Simulation summary

DD-PBE0 on HSE06 geometries predicts that a complex of a Ga dopant on an Al site and a Mg dopant on an Al site in theta-Al2O3 (charge 0, spin 1/2, on the Al site with 4 O at a mean 1.77 Å and the Al site with 6 O at a mean 1.93 Å, about C1 symmetry, nucleus: Al with 4 O at 1.73 to 1.82 Å, 1.82 Å from the atom with the most spin) (remark: HSE06, which gave the structure, may spread the hole too far; the isotropic part lacks core polarization) has an isotropic ²⁷Al hyperfine coupling a of -23.3 MHz and an axial ²⁷Al hyperfine coupling b (A∥ = a + 2b) of 1.38 MHz.
PBEsol on HSE06 geometries predicts that a Cr dopant on an Al site in wurtzite AlN (charge 0, spin 3/2, about Cs symmetry, nucleus: Al with 4 N at 1.88 to 1.90 Å, 3.03 Å from the atom with the most spin, mean of 2 alike) (remark: the isotropic part lacks core polarization) has an isotropic ²⁷Al hyperfine coupling a of 5.21 MHz and an axial ²⁷Al hyperfine coupling b (A∥ = a + 2b) of 0.76 MHz.
r²SCAN on HSE06 geometries gives a complex of an Al dopant on a Zr site and a W dopant on a Hf site in ZrHfO4 in Pc (polar orthorhombic phase, Hf and Zr in alternate (001) planes, charge -2, spin 3/2, about C1 symmetry, nucleus: Al with 6 O at 1.87 to 2.08 Å, part of the defect, 3.62 Å from the atom with the most spin) (remark: the isotropic part lacks core polarization) an isotropic ²⁷Al hyperfine coupling a of 12.8 MHz and an axial ²⁷Al hyperfine coupling b (A∥ = a + 2b) of 0.83 MHz.
DFT-HSE06 predicts that a complex of an Al dopant on a Zr site and a Sc dopant on a Zr site in monoclinic ZrO2 (charge -1, spin 1/2, about C1 symmetry, nucleus: Al with 6 O at 1.86 to 2.05 Å, part of the defect, 2.05 Å from the atom with the most spin) (remark: this charge is never the stable one; the isotropic part lacks core polarization) has an isotropic ²⁷Al hyperfine coupling a of -18.7 MHz and an axial ²⁷Al hyperfine coupling b (A∥ = a + 2b) of 0.91 MHz.
DFT-HSE06 predicts that a complex of an Al dopant on a Si site and K at an interstitial site in α-quartz SiO2 in P3_221 (charge +1, spin 1/2, about C1 symmetry, nucleus: Al with 4 O at 1.68 to 1.79 Å, part of the defect, 1.79 Å from the atom with the most spin) (remark: HSE06, which gave the structure, may spread the hole too far; the isotropic part lacks core polarization) has an isotropic ²⁷Al hyperfine coupling a of -28.6 MHz and an axial ²⁷Al hyperfine coupling b (A∥ = a + 2b) of -0.48 MHz.
DD-PBE0 on HSE06 geometries gives a complex of an Al dopant on an In site and a Mg dopant on an In site in bixbyite In2O3 (charge 0, spin 1/2, on the In site with 6 O at a mean 2.18 Å and the In site with 6 O at a mean 2.19 Å, about C1 symmetry, nucleus: Al with 6 O at 1.92 to 2.02 Å, part of the defect, 1.97 Å from the atom with the most spin) (remark: a lower, rearranged state exists; the isotropic part lacks core polarization) an isotropic ²⁷Al hyperfine coupling a of -21.5 MHz and an axial ²⁷Al hyperfine coupling b (A∥ = a + 2b) of 0.84 MHz.